DFT results

compound & space group & system & theory & remark & result \\
\hline
ordered Hf0.5Zr0.5O2 & #7 & defect pair of an oxygen vacancy and substitutional aluminum on the hafnium site, ferroelectric orthorhombic phase with alternating (001) planes of Hf and Zr, q = +2, S = 1/2, at the O site neighboring 2 Hf and 2 Zr at 2.19 Å on average, near-C1 symmetry & DD-PBE0 on HSE06 geometries & - & summed spin population Σρ(Al) -0.01 electrons; summed spin population Σρ(Hf) -0.01 electrons; summed spin population Σρ(O) 1.03 electrons; summed spin population Σρ(Zr) -0.01 electrons \\
gallium-doped wurtzite Al0.75Sc0.25N (8.33% of cation sites) & - & (0001) thin film, in-plane biaxial strain +2%, one Al32Sc12Ga4N48 quasirandom supercell, homogeneous ferroelectric switching along the path through the planar h-BN-like configuration & GGA-PBEsol & not checked against measurements & energy barrier for polarization reversal 145.4 meV per formula unit; total energy change on polarization reversal with the dopant configuration frozen 4.1 meV per formula unit \\
uncovered monoclinic HfO2 (001) & - & etch step CF3I(g) → CF3 (on 1 O) + I (on 2 Hf) (CF3I breaking its C-I bond), A = 1.06 nm² per surface cell & HSE06-D3(BJ)//r²SCAN+rVV10 & not checked against measurements; the surface is metastable, as it has a lower form & reactant adsorption energy before reaction (negative means binding) -0.80 eV; ΔE_rxn (separated reactants → product) -3.37 eV \\
gas-phase reaction AlMe2(GeH3) → AlMe2 + GeH3 & - & - & a collision-limit estimate on PBE0-D3(BJ) & not checked against measurements & upper limit of log10 k∞ (k∞ in s⁻¹) at 200 °C -14.3; upper limit of log10 k∞ (k∞ in s⁻¹) at 300 °C -8.9; upper limit of log10 k∞ (k∞ in s⁻¹) at 400 °C -5.1 \\
amorphous In-Zn oxide (In:Zn = 1:3) & - & In atom (neighbours O at 2.09, 2.12, 2.14, 2.19 and 2.23 Å; nearest metal Zn at 2.98 Å; 2.37 Å from the defect) at an O vacancy holding one H (charge 0; as H on metal; the missing O was bonded to 2 In and 2 Zn; nearest metals Zn at 2.0 Å, In at 2.1 Å, In at 2.4 Å, Zn at 3.0 Å and Zn at 3.1 Å) & HSE06 on r²SCAN geometries & not checked against measurements; a learned potential made the glass; this method's Ga and In couplings were 30 to 70% too small in two measured radicals; the isotropic part lacks core polarization; this form is never the stable one in HSE06 & isotropic hyperfine constant A_iso of ¹¹⁵In -20.2 MHz; principal hyperfine parameter Aii of ¹¹⁵In (smallest in magnitude) -19.6 MHz; intermediate-magnitude principal value of the ¹¹⁵In hyperfine tensor -20.1 MHz; ¹¹⁵In A-tensor principal value (largest by absolute value) -21.0 MHz \\
a-InGaZnO (In:Ga:Zn = 4:2:3) & - & Ga atom (bonded to 5 O at 1.79 to 2.02 Å), defect-free, melt-quenched sample 4 & r²SCAN with semicore states & such values missed their lab check; a learned potential made the glass & C_Q(⁷¹Ga) -21.7 MHz \\
interstitial H near the Si4O5N2/Si(001) interface & - & distance to interface 1 = 4.3 Å, in a-Si4O5N2, CN(N) = 1 at q = +1, CN(Si) = 1 at q = -1 & HSE & one site in one model; one charge is only metastable; this method missed its lab check; includes rebonding & total mass-weighted displacement, +1/0 3.8 amu^½ Å \\
the reaction Ti(NH)F* → Ti(NH)* + F* on N/Ti-terminated TiN(100) & - & - & harmonic transition-state theory on RPBE//rev-vdW-DF2 & - & log10 of the forward rate coefficient in s⁻¹ at 200 °C -8.6; log10 of the forward rate coefficient in s⁻¹ at 300 °C -4.8; log10 of the forward rate coefficient in s⁻¹ at 400 °C -2.2; log10 of the reverse reaction rate per site in s⁻¹ at unit coverages and 300 °C 5.9 \\
low-density a-InGaZnO4 (ρ = 5.24 g/cm³) & - & O atom (bonded to 1 In and 3 Zn at 1.96 to 2.14 Å), defect-free, melt-quenched sample 4 & HSE06 on r²SCAN geometries & such values missed their lab check; a learned potential made the glass & ¹⁷O NMR quadrupolar coupling parameter C_Q 2.35 MHz \\
8-formula-unit anatase TiO2 cell containing 2 Ba_Ti and 2 oxygen vacancies (V_O) & - & lowest-energy configuration found, relaxed to zero stress, space group P-1, parent anatase axes with a ≤ b & LDA & not checked against measurements; the anatase cell is probably only metastable & lattice parameter a 3.706 Å; b lattice parameter 3.831 Å; c lattice parameter 10.880 Å; V/f.u. 37.91 Å³; maximum lattice angle deviation from 90° 10.2 degrees \\
the reaction Ru(tmm)(CO)3* + O* → Ru(CO)3* + CH2C(CH2)CH2O* on Ru(0001) precovered with 5.0 O per nm² & - & 1.59 nm² cell, tmm: trimethylenemethane & RPBE//rev-vdW-DF2 & the barrier may be too low, as DFT didn't follow the whole path; DFT didn't follow the whole path; the saddle is mainly another motion than the bond's breaking & Ea relative to separately adsorbed reactants 1.66 eV \\
amorphous SiO2 with 4.1 OH per nm² & - & Ti atom (bonded to 4 O, and to O of the surface) of intact adsorbed Ti(OMe)4, coverage 0.69 per nm² & r²SCAN on r²SCAN+rVV10 geometries & one small patch, and a learned potential made the glass; the surface is metastable, as it has a lower form & net Bader charge of the titanium atom in the ground state 2.26 e; QTAIM charge of Ti in the presence of the core hole, including the hole's charge 2.05 e; number of electrons gained by the adsorbate on core-hole formation from Bader analysis, which overestimates the charge transfer 0.21 \\
gaseous TiF2 & - & name: titanium difluoride & binary-encounter-Bethe (BEB) theory on Hartree-Fock orbitals with an ωB97M-V threshold & not checked against measurements; Hartree-Fock's electronic state may differ from DFT's & 10 eV total electron ionisation (EI) cross-section 0.169 Å²; 12 eV total electron ionisation (EI) cross-section 0.336 Å²; 15 eV total electron ionisation (EI) cross-section 0.570 Å²; 20 eV total electron ionisation (EI) cross-section 1.33 Å²; 30 eV total electron ionisation (EI) cross-section 2.84 Å²; 50 eV total electron ionisation (EI) cross-section 4.29 Å² \\
a-InGaZnO (In:Ga:Zn = 1:3:6) & - & Ga atom (bonded to 4 O; 2.81 Å from the defect) at interstitial H (charge +1; as a hydroxyl; nearest metals Zn at 2.4 Å, Zn at 2.5 Å, Zn at 2.5 Å, Zn at 2.6 Å and Ga at 2.8 Å) & r²SCAN & not checked against measurements; a learned potential made the glass; without the cell's charged background, about 0.2 eV higher per unit of positive charge; with the core hole its sign may differ & Ga 1s BE shift (initial state only) vs. mean Ga BE of the defect-free film 0.13 eV; initial-state chemical shift of the Ga 1s XPS binding energy from the same atom's defect-free value 0.13 eV \\
3C-SiC (space group F-43m) doped with 1.5×10²¹ cm⁻³ Ga occupying 3.12% of the C sites & - & periodic charge-neutral doping, pristine r2SCAN lattice constants, SOC not included & LAK on r²SCAN geometries & not checked against measurements; the valence band edge is ill-defined & calculated mean energy of the second-lowest minority-spin impurity band in the gap (above the valence band edge) 1.23 eV; calculated bottom of the second-lowest minority-spin impurity band in the gap (above the valence band edge) 1.12 eV; calculated top of the second-lowest minority-spin impurity band in the gap (above the valence band edge) 1.41 eV; filling of the second-lowest minority-spin impurity band in the gap 52 %; share on Ga of the second-lowest minority-spin impurity band in the gap 30 %; share of the second-lowest minority-spin intragap impurity band carried by the host atoms adjacent to the Ga dopant 26 % \\
cubic gallium(III) phosphide & - & substitutional gold on the gallium site, spin state with total moment 1 μB for defect charge -1 and 0 μB for defect charge -2 & HSE & such energies were too low in their lab check & vertical PL energy, conduction band electron captured by the defect at q = -1 1.09 eV; E_opt (vertical), electron photoionization to the conduction band from charge -2 1.39 eV; vertical emission energy for recombination of a valence band hole with the defect in charge state -2 0.87 eV; vertical optical transition energy for hole ionization at q = -1 1.16 eV \\